Formula	Space group	System	Method	Strain energy (at 1% tensile strain) [meV/atom]	Strain energy (at 2.5% tensile strain) [meV/atom]	Strain energy (at 5% tensile strain) [meV/atom]	Strain energy (at 6.2% tensile strain) [meV/atom]	Strain energy (at 6.8% tensile strain) [meV/atom]	Strain energy (at 7.5% tensile strain) [meV/atom]
Cu	Fm-3m	ordered alloy with Pb on 1 of 16 Cu sites, neutral Cu15Pb cell of symmetry Im-3m, in tension along [110], other stresses relaxed	r2SCAN	0.4	2.4	8.1	11.4	12.9	14.8